ZrIrAuAl in F-43m; hybrid DFT (HSE06); average DOS within approximately ±0.2 eV of the Fermi level: 0.458 states/eV per atom; average Fermi velocity: 5.842 10⁵ m/s
niobium(IV) sulfide in No. 166; r2SCAN+rVV10; average DOS within approximately ±0.2 eV of the Fermi level: 0.614 states/eV per atom; average Fermi velocity: 4.402 10⁵ m/s
La6Cu3Ni in Amm2; vdW-DF3-opt2; average DOS within approximately ±0.2 eV of the Fermi level: 1.095 states/eV per atom
RuRhGaGe in No. 216; MS2; average DOS within approximately ±0.2 eV of the Fermi level: 0.205 states/eV per atom; average Fermi velocity: 3.968 10⁵ m/s
Nb2TiMo in No. 225, on the lattice of Nb2WMo; optB86b-vdW; average DOS within approximately ±0.2 eV of the Fermi level: 1.471 states/eV per atom; average Fermi velocity: 4.429 10⁵ m/s
La2Rh in No. 166; hybrid DFT (HSE06); average DOS within approximately ±0.2 eV of the Fermi level: 0.894 states/eV per atom; average Fermi velocity: 3.742 10⁵ m/s; Voigt–Reuss–Hill shear modulus: 13.86 GPa; VRH Young's modulus: 35.73 GPa; C11: 64.13 GPa; C12: 27.57 GPa
Sr2CdSn3 in Cm; hybrid DFT (HSE06); average DOS within approximately ±0.2 eV of the Fermi level: 0.223 states/eV per atom; Voigt–Reuss–Hill shear modulus: 14.96 GPa; VRH Young's modulus: 39.59 GPa; ν_H: 0.324; isotropic aggregate V_P: 3.130 km/s; transverse sound velocity v_t of the polycrystalline aggregate: 1.598 km/s
CaNbB4 in No. 191; hybrid DFT (HSE06); average DOS within approximately ±0.2 eV of the Fermi level: 0.308 states/eV per atom; Voigt–Reuss–Hill shear modulus: 195.3 GPa; VRH Young's modulus: 439.8 GPa; C11: 520.8 GPa; C12: 56.07 GPa; C13: 61.92 GPa
SbTe2 in No. 12, on the lattice of AsTe2; DFT (LDA); average DOS within approximately ±0.2 eV of the Fermi level: 0.402 states/eV per atom
HfCuSn in No. 186, -1% uniaxial strain along [1-100]; DFT (LDA); average DOS within approximately ±0.2 eV of the Fermi level: 0.400 states/eV per atom
ZrRuSn in No. 189, on the lattice of ZrRuAl; revTPSS; average DOS within approximately ±0.2 eV of the Fermi level: 0.586 states/eV per atom; spin polarisation near the Fermi level: 13.47 %; largest local spin magnetic moment μ_spin: 0.300 Bohr magnetons
CaRuPtSi2 in No. 119; DFT (LDA); average DOS within approximately ±0.2 eV of the Fermi level: 0.313 states/eV per atom
HfTi2O in Cmmm; hybrid DFT (HSE06); average DOS within approximately ±0.2 eV of the Fermi level: 0.330 states/eV per atom; average Fermi velocity: 4.899 10⁵ m/s
Mn3Ge in No. 194; DFT (LDA); average DOS within approximately ±0.2 eV of the Fermi level: 1.224 states/eV per atom; spin polarisation near the Fermi level: 42.79 %; largest local spin magnetic moment μ_spin: 1.611 Bohr magnetons; vs lab value: ordered moment = 2 μB (hexagonal, for Mn, neutron diffraction)
RuCu3 in No. 65; DFT (LDA); average DOS within approximately ±0.2 eV of the Fermi level: 0.388 states/eV per atom
AuInGa2 in No. 123, on the lattice of AuInSn2; hybrid DFT (HSE06); average DOS within approximately ±0.2 eV of the Fermi level: 0.385 states/eV per atom
AgCu2Sn in No. 119; DFT (LDA); average DOS within approximately ±0.2 eV of the Fermi level: 0.260 states/eV per atom; average Fermi velocity: 9.788 10⁵ m/s
CoNiAgIr in No. 25, on the lattice of CoNiAgCu; optB88-vdW; average DOS within approximately ±0.2 eV of the Fermi level: 1.296 states/eV per atom; average Fermi velocity: 2.457 10⁵ m/s; spin polarisation near the Fermi level: -42.48 %; largest local spin magnetic moment μ_spin: 1.562 Bohr magnetons
1T-silicon ditelluride, +2% uniaxial strain along [11-20]; DFT (LDA); average DOS within approximately ±0.2 eV of the Fermi level: 0.464 states/eV per atom; average Fermi velocity: 5.576 10⁵ m/s; strain energy per atom: 1.225 meV atom⁻¹; uniaxial stress (+ tensile, − compressive): 0.688 GPa
CrCo2Al in Fm-3m, +2% biaxial strain in the (001) plane, other dimensions held; PBEsol+SOC; average DOS within approximately ±0.2 eV of the Fermi level: 1.071 states/eV per atom; largest local spin magnetic moment μ_spin: 1.546 Bohr magnetons; magnitude of the largest atomic orbital magnetic moment: 0.016 Bohr magnetons
ZrTaN in No. 129; r2SCAN+rVV10+SOC; average DOS within approximately ±0.2 eV of the Fermi level: 0.445 states/eV per atom
RhIr2 in No. 139; r2SCAN+rVV10; average DOS within approximately ±0.2 eV of the Fermi level: 0.948 states/eV per atom; average Fermi velocity: 6.394 10⁵ m/s
TiPt2Ge3 in No. 6; hybrid DFT (HSE06); average DOS within approximately ±0.2 eV of the Fermi level: 0.402 states/eV per atom
TaVB4 in No. 191; HSEsol+SOC; average DOS within approximately ±0.2 eV of the Fermi level: 0.314 states/eV per atom